Computed values

formula, symmetry, case, method, result
W3MoSe3Te5, Cm, "neutral selenium-site vacancy (VSe) (site 2 of 3), 24-atom supercell", rVV10, calculated largest Eg near the Fermi energy 0.272 eV; calculated HOMO-LUMO gap 0.272 eV
RbK2P, Fm-3m, "(110) surface, 14.0 Å film", DFT-r2SCAN, CBM depth below vacuum 1.90 eV